{"formula": "HfO2/SiO2 on Si(110)", "case": "Si dangling bond (backed by three Si, a centre of the Pb family) near the interface, 0.9 Å into the Si from interface 1, the upper (110) face of Si against SiO2, total charge 0, reaction: Si• + H2 → Si-H + H", "xc": "HISS", "remark": "one path at one site in one model; the released atom ends up bonded, not free; the same calculation in HSE06 missed its lab check", "ETS − EIS [eV]": 1.35, "energy of the transition state relative to the final state [eV]": 0.92, "energy difference between final and initial states, E_f − Ei [eV]": 0.43}
{"formula": "Si dangling bond with two Ge back bonds and one Si back bond near the interface between a HfO2/SiO2 stack and Si0.75Ge0.25(001) strained to the Si lattice constant", "case": "0.6 Å into the Si0.75Ge0.25 from interface 4, the lower (001) face of Si0.75Ge0.25 against SiO2, total charge 0, reaction: Si• + H2 → Si-H + H", "xc": "RPBE", "remark": "one path at one site in one model; the released atom ends up bonded, not free; an end point may not be fully relaxed; the same calculation in HSE06 missed its lab check", "ETS − EIS [eV]": 1.08}
{"formula": "O vacancy near the amorphous Y2O3/amorphous SiO2 interface", "case": "0.7 Å into the amorphous Y2O3 from interface 1, total charge +1, reaction: H in the O vacancy → the vacancy + H on a nearby anion", "xc": "HISS", "remark": "one path at one site in one model; not checked against measurements", "ETS − EIS [eV]": 2.96}
{"formula": "a Si dangling bond (backed by two N and one O) near the interface of Si4O5N2 on Si(001)", "case": "4.1 Å into the amorphous Si4O5N2 from interface 1, total charge 0, reaction: Si• + HCl → Si-Cl + H", "xc": "r²SCAN", "remark": "one path at one site in one model; the released atom ends up bonded, not free; a doubtful saddle; no saddle lies above both ends; not checked against measurements", "ETS − EIS [eV]": 0.00}
{"formula": "SiO2 on Si0.75Ge0.25(001) strained to Si", "case": "Si dangling bond (backed by two Si and one Ge, a centre of the Pb family) near the interface, 0.9 Å into the Si0.75Ge0.25 from interface 1, total charge 0, reaction: Si-H + H′2 → Si-H′ + HH′", "xc": "r2SCAN+rVV10", "remark": "one path at one site in one model; the same calculation in HSE06 missed its lab check", "ETS − EIS [eV]": 2.49, "energy of the transition state relative to the final state [eV]": 2.40, "energy difference between final and initial states, E_f − Ei [eV]": 0.09}
{"formula": "dangling bond of Si3≡C• type near the Al2O3/4H-SiC(0001) interface", "case": "1.0 Å into the 4H-SiC from interface 2, the C face, (000-1), of 4H-SiC against Al2O3, total charge +1, reaction: C-H → bare C + H in a nearby bond", "xc": "HSE", "remark": "one path at one site in one model; this method missed its lab check", "ETS − EIS [eV]": 2.82}
{"formula": "N dangling bond with three Ga back bonds close to the interface of Al2O3 on (0001) GaN", "case": "1.0 Å into the GaN from interface 2, the N face, (000-1), of GaN against Al2O3, total charge +1, reaction: among the atoms of N-H + H on an anion, a step that breaks N-H, O-H, Al-O, Al-O and Al-O and forms N-H, O-Al and O-H", "xc": "HISS", "remark": "one path at one site in one model; a more direct path may be much lower; more than one step, with one saddle converged; the reactants have a lower arrangement; not checked against measurements", "ETS − EIS [eV]": 0.98}
{"formula": "regular Al-O bond near the a-Al2O3/a-InGaZn4O7 interface", "case": "0.9 Å into the amorphous Al2O3 from interface 1, total charge 0, reaction: Al-O + H2 → Al-H + H-O", "xc": "RPBE", "remark": "one path at one site in one model; the reactants have a lower arrangement; not checked against measurements", "ETS − EIS [eV]": 0.86, "energy difference between final and initial states, E_f − Ei [eV]": 0.35}
{"formula": "a regular Ge-Ge bond near the interface of GeO2 on Ge(001)", "case": "1.1 Å into the Ge from interface 1, total charge 0, reaction: among the atoms of Ge-Ge + NH3, a step that breaks Ge-Ge, Ge-Ge, Ge-N and N-H and forms Ge-H, Ge-N and Ge-H", "xc": "r²SCAN", "remark": "one path at one site in one model; a more direct path may be much lower; not checked against measurements", "ETS − EIS [eV]": 3.13, "energy of the transition state relative to the final state [eV]": 0.53}
{"formula": "O vacancy near the amorphous HfO2/amorphous InGa3Zn2O8 interface", "case": "0.1 Å into the amorphous HfO2 from interface 2, total charge +1, reaction: H in the O vacancy → the vacancy + H on a nearby anion", "xc": "HISS", "remark": "one path at one site in one model; not checked against measurements", "ETS − EIS [eV]": 1.54}
{"formula": "regular O site near the interface between amorphous InGaZnO4 and amorphous SiO2 on top of it, model 2", "case": "1.7 Å into the amorphous SiO2 from interface 1, total charge +1, reaction: O-H → H on another O, sought towards the channel's middle", "xc": "r²SCAN", "remark": "one path at one site in one model; the start is hardly a minimum; not checked against measurements", "ETS − EIS [eV]": 0.00, "energy difference between final and initial states, E_f − Ei [eV]": -1.12}
{"formula": "near-interface Si dangling bond with three N back-bonds at Si3N4 on both polar faces of GaN", "case": "1.0 Å into the amorphous Si3N4 from interface 2, the N face, (000-1), of GaN against Si3N4, total charge 0, reaction: Si-H + HF → Si-F + H2", "xc": "r²SCAN", "remark": "one path at one site in one model; not checked against measurements", "ETS − EIS [eV]": 1.96, "energy of the transition state relative to the final state [eV]": 1.78, "energy difference between final and initial states, E_f − Ei [eV]": 0.18}
{"formula": "near-interfacial nitrogen vacancy in the Si3N4/Si(001) system", "case": "3.7 Å into the amorphous Si3N4 from interface 1, total charge +1, reaction: the N vacancy + H2 → 2 H on its cations", "xc": "r²SCAN", "remark": "one path at one site in one model; a route with other bond changes is lower; not checked against measurements", "ETS − EIS [eV]": 1.85, "energy of the transition state relative to the final state [eV]": 2.65}
{"formula": "O dangling bond (backed by one Si) near the interface of SiO2 on Si(001)", "case": "3.8 Å into the amorphous SiO2 from interface 1, total charge 0, reaction: O-H → bare O + H on a nearby anion", "xc": "HISS", "remark": "one path at one site in one model; a route with other bond changes is lower; not checked against measurements", "ETS − EIS [eV]": 2.75, "energy of the transition state relative to the final state [eV]": 0.27}
{"formula": "N vacancy near the interface of Si3N4 deposited on the polar faces of Al0.25Ga0.75N", "case": "3.9 Å into the Al0.25Ga0.75N from interface 1, the metal face, (0001), of Al0.25Ga0.75N against Si3N4, total charge +2, reaction: H in the N vacancy → the vacancy + H on a nearby anion", "xc": "HSE", "remark": "one path at one site in one model; not checked against measurements", "ETS − EIS [eV]": 2.26}
{"formula": "dangling bond on a silicon atom with two nitrogen and one oxygen nearest neighbors, in the vicinity of the Si2N2O/Si(001) interface", "case": "3.5 Å into the amorphous Si2N2O from interface 1, total charge 0, reaction: Si-H + H′2 → Si-H′ + HH′", "xc": "r2SCAN+rVV10", "remark": "one path at one site in one model; not checked against measurements", "ETS − EIS [eV]": 1.92, "energy of the transition state relative to the final state [eV]": 2.55, "energy difference between final and initial states, E_f − Ei [eV]": -0.63}
{"formula": "O vacancy near the amorphous HfO2/amorphous InGaZn4O7 interface", "case": "0.6 Å into the amorphous InGaZn4O7 from interface 1, total charge +1, reaction: H in the O vacancy → the vacancy + H on a nearby anion", "xc": "r²SCAN", "remark": "one path at one site in one model; not checked against measurements", "ETS − EIS [eV]": 0.93, "energy of the transition state relative to the final state [eV]": 0.08, "energy difference between final and initial states, E_f − Ei [eV]": 0.85}
{"formula": "O vacancy near the amorphous HfO2/amorphous In2O3 interface", "case": "5.4 Å into the amorphous HfO2 from interface 1, total charge +1, reaction: H in the O vacancy → the vacancy + H on a nearby anion", "xc": "r²SCAN", "remark": "one path at one site in one model; not checked against measurements", "ETS − EIS [eV]": 2.39}
{"formula": "an O vacancy near the interface of amorphous Al2O3 on amorphous InGaZnO4", "case": "5.1 Å into the amorphous Al2O3 from interface 2, total charge +2, reaction: H in the O vacancy + H on a nearby anion → the vacancy + H2", "xc": "HISS", "remark": "one path at one site in one model; not checked against measurements", "ETS − EIS [eV]": 1.15}
{"formula": "AsGaIn≡As• centre near the interface of Al2O3 on As-terminated In0.5Ga0.5As(001)", "case": "1.3 Å into the In0.5Ga0.5As from interface 1, the upper As-terminated (001) face of In0.5Ga0.5As against Al2O3, total charge 0, reaction: As• + H2O → As-OH + H", "xc": "RPBE", "remark": "one path at one site in one model; the released atom ends up bonded, not free; an end point may not be fully relaxed; more than one step, with one saddle converged; the path dips below its start; not checked against measurements", "ETS − EIS [eV]": 1.35}
{"formula": "a regular Al-O bond near the interface of Al2O3 on Al0.25Ga0.75N(0001)", "case": "1.6 Å into the amorphous Al2O3 from interface 1, the Ga face, (0001), of Al0.25Ga0.75N against Al2O3, total charge 0, reaction: among the atoms of Al-O + HF, a step that breaks O-Al, Al-F, O-H and Al-F and forms O-H, O-Al, Al-F and Al-F", "xc": "HSE", "remark": "one path at one site in one model; a more direct path may be much lower; not checked against measurements", "ETS − EIS [eV]": 2.43, "energy of the transition state relative to the final state [eV]": 0.35}
{"formula": "Si_3≡C• defect near the interface of SiO2 on the polar faces of 4H-SiC", "case": "0.8 Å into the 4H-SiC from interface 2, the C face, (000-1), of 4H-SiC against SiO2, total charge 0, reaction: C-H → bare C + H on a nearby anion", "xc": "r²SCAN", "remark": "one path at one site in one model; the same calculation in HSE06 missed its lab check", "ETS − EIS [eV]": 2.66, "energy of the transition state relative to the final state [eV]": 0.12, "energy difference between final and initial states, E_f − Ei [eV]": 2.54}
{"formula": "an O vacancy near the interface of amorphous Al2O3 on β-Ga2O3(-201)", "case": "1.0 Å into the amorphous Al2O3 from interface 2, total charge +1, reaction: H in the O vacancy → the vacancy + H on a nearby anion", "xc": "HISS", "remark": "one path at one site in one model; not checked against measurements", "ETS − EIS [eV]": 3.18, "energy of the transition state relative to the final state [eV]": 0.25, "energy difference between final and initial states, E_f − Ei [eV]": 2.93}
{"formula": "an O vacancy near the interface of orthorhombic Hf0.5Zr0.5O2(100) on amorphous SiO2", "case": "1.8 Å into the orthorhombic Hf0.5Zr0.5O2 from interface 1, total charge 0, reaction: the O vacancy + H2 → 2 H on its cations", "xc": "RPBE", "remark": "one path at one site in one model; not checked against measurements", "ETS − EIS [eV]": 0.56, "energy of the transition state relative to the final state [eV]": 1.40, "energy difference between final and initial states, E_f − Ei [eV]": -0.83}
{"formula": "O vacancy near the amorphous HfO2/amorphous InGaZnO4 interface", "case": "2.6 Å into the amorphous InGaZnO4 from interface 2, total charge +1, reaction: H in the O vacancy → the vacancy + H on a nearby anion", "xc": "HSE", "remark": "one path at one site in one model; not checked against measurements", "ETS − EIS [eV]": 1.65, "energy of the transition state relative to the final state [eV]": 1.54, "energy difference between final and initial states, E_f − Ei [eV]": 0.11}
{"formula": "trivalent Ge center back-bonded to two Ge atoms and one O atom near the Ge(001)/HfO2 interface", "case": "0.4 Å into the Ge from interface 2, the lower (001) face of Ge against HfO2, total charge 0, reaction: Ge• + H2 → Ge-H + H", "xc": "HISS", "remark": "one path at one site in one model; the released atom ends up bonded, not free; the start is hardly a minimum; not checked against measurements", "ETS − EIS [eV]": 0.02}
{"formula": "a Si dangling bond (backed by two Si and one O) near the interface of Al2O3 on Si(001)", "case": "0.6 Å into the Si from interface 2, the lower (001) face of Si against Al2O3, total charge 0, reaction: Si• + H2 → Si-H + H", "xc": "RPBE", "remark": "one path at one site in one model; the released atom ends up bonded, not free; the same calculation in HSE06 missed its lab check", "ETS − EIS [eV]": 0.79}
{"formula": "regular Si-O bond near the a-ZrO2/a-SiO2 interface", "case": "1.4 Å into the amorphous SiO2 from interface 1, total charge 0, reaction: Si-O + H2 → Si-H + H-O", "xc": "HSE", "remark": "one path at one site in one model; not checked against measurements", "ETS − EIS [eV]": 3.99}
{"formula": "Si dangling bond (backed by two O and one Ge) near the interface of SiO2 on Ge(001)", "case": "1.1 Å into the amorphous SiO2 from interface 2, total charge +1, reaction: Si-H + H in a bond of the channel → bare Si + H2", "xc": "r²SCAN", "remark": "one path at one site in one model; the bonds that change differ from those named; more than one step, with one saddle converged; the same calculation in HSE06 missed its lab check", "ETS − EIS [eV]": 1.80, "energy of the transition state relative to the final state [eV]": 2.25}
{"formula": "O vacancy near the amorphous HfO2/amorphous Al2O3 interface", "case": "0.9 Å into the amorphous Al2O3 from interface 1, total charge +2, reaction: H in the O vacancy + H on a nearby anion → the vacancy + H2", "xc": "HISS", "remark": "one path at one site in one model; the reactants have a lower arrangement; not checked against measurements", "ETS − EIS [eV]": 0.19, "energy difference between final and initial states, E_f − Ei [eV]": -2.06}
{"formula": "O vacancy near the amorphous La2O3/amorphous SiO2 interface", "case": "1.8 Å into the amorphous La2O3 from interface 1, total charge +1, reaction: H in the O vacancy → the vacancy + H on a nearby anion", "xc": "HISS", "remark": "one path at one site in one model; not checked against measurements", "ETS − EIS [eV]": 2.65, "energy of the transition state relative to the final state [eV]": 0.52, "energy difference between final and initial states, E_f − Ei [eV]": 2.14}
{"formula": "an O vacancy near the interface of monoclinic HfO2(001) on amorphous SiO2", "case": "1.5 Å into the monoclinic HfO2 from interface 1, total charge 0, reaction: the O vacancy + H2 → 2 H on its cations", "xc": "HISS", "remark": "one path at one site in one model; the H2 is bound to the site; the start is hardly a minimum; not checked against measurements", "ETS − EIS [eV]": 0.02, "energy difference between final and initial states, E_f − Ei [eV]": -1.48}